Calculations on 2 H at a regular Si–Si bond near the interface of SiO₂ on Si₀.₇₅Ge₀.₂₅(001) held at the Si lattice constant by strain (depth in Si₀.₇₅Ge₀.₂₅ = 1.5 Å, relative to interface 1) with TASK (remark: one site in one model; shallow levels aren't counted; includes a wider rearrangement of the stack; its depth differs with its charge) yield a lowest-energy charge state over the entire Si₀.₇₅Ge₀.₂₅ bandgap of 0.00 e. With PBEsol ΔSCF on r2SCAN+rVV10 geometries, we obtain for a surface O atom (bonded to H and 2 Hf; 0.1 Å below the adsorbate-free surface's top heavy atom) beside reacted HBr (split into Br (on Hf) and H (on O)) on fluorinated (001) surface of monoclinic HfO₂ with a bridging F coverage of 7.6 nm⁻² (coverage 0.95 × 10¹⁴ cm⁻²) (remark: its lab check passed, but had no case like this; one of several forms of this termination; the surface is metastable, as it has a lower form; other products may be lower) a binding energy E_b of the oxygen 1s level with respect to the vacuum level of the surface without adsorbates (calibrated to one measured line) of 537.80 eV and an E_B(O 1s) − E_B(substrate O 1s) of 1.28 eV. With r2SCAN, we obtain for Co replacing Ru at the Σ7 (321) symmetric tilt boundary about [1̄11] in CsCl-type RuAl (area per solute atom of 1.00 nm²) (remark: not checked against measurements) a segregation energy at the most stable site, relative to a substitutional site in bulk RuAl (negative = favorable segregation) of -0.46 eV. With DD-PBE0, we obtain for Cl on O's site in amorphous In-Ga-Zn oxide (In:Ga:Zn = 5:1:3) (at an O site originally bonded to Zn at 2.10 Å, In at 2.10 Å, In at 2.12 Å, In at 2.33 Å) (remark: a learned potential made the glass; not checked against measurements; one site in one model; includes a lasting rearrangement of the glass) an energy of reaction of ½Cl₂ with the oxygen vacancy of charge 0 to give a filled site of charge +1 (Fermi level at the bottom of the conduction band, negative if energetically favourable) of -1.75 eV and an energy of reaction of ½Cl₂ with the oxygen vacancy of charge +2 to give a filled site of charge +1 (Fermi level at the bottom of the conduction band, negative if energetically favourable) of -1.97 eV.